compound  symmetry  case  functional  result
Ag₂CaLi₂As₂  R3̄m  -  DFT (r2SCAN)  formation energy -0.72 eV/atom
Al₂ScLaO₆  P3̄m1  -  hybrid DFT (HSE06)  reflectance at 589 nm 9.999 %; refractive index at 589 nm 1.925; extinction coefficient at 589 nm 0.000; refractive index at 193 nm 2.497; extinction coefficient at 193 nm 0.425
Al2GeSe  I-42d  at 4 GPa  SCAN  calculated smallest direct gap 1.582 eV
Pd₂La  Fd3̄m  -  hybrid DFT (HSE06)  volume 20.1 Å³/atom
GaAl3P2Sb2  Amm2  -  optB88-vdW  hole mass (harmonic mean over directions) 0.191 m_e
Ni₃Cr₅  Cmmm  -  DFT (PBEsol)  lowest optical phonon at the zone centre (negative if imaginary) 137.3 cm⁻¹
Mo2P3  C2/m  -  PET-OMat-S (machine-learned potential)  volume 15.7 Å³/atom
Al₄NiCoRu₂  I4̄m2  -  SCAN  density of states within about 0.4 eV of the Fermi level 0.413 states/eV per atom